Task: estimate the r2SCAN+rVV10 result for a single adatom of In on a one-layer-thick MoTe2 sheet.
Answer: shortest distance to an Te atom at the most stable adsorption site 3.12 Å, height h at the preferred adsorption site, above the top atom of the clean surface 2.33 Å, Bader charge at the preferred adsorption site 0.54 e and Hirshfeld spin moment (absolute value) of the adsorbed atom at its global-minimum adsorption site 0.03 μ_B